{"formula": "SnHfGe2Si2N8", "sg": "P1", "case": "point defect V_Ge^{0} (site 1 of 2), simulation box of 28 atoms", "xc": "r2SCAN", "mean outward shift of the defect site's first shell of neighbours [Å]": 0.369, "largest shift of a host atom [Å]": 0.935}
{"formula": "Nb3Ta2HfN6", "sg": "Pm", "case": "point defect Ta_Nb^{0} (site 2 of 3), simulation box of 24 atoms", "xc": "PBEsol", "mean outward shift of the defect site's first shell of neighbours [Å]": -0.013, "largest shift of a host atom [Å]": 0.015}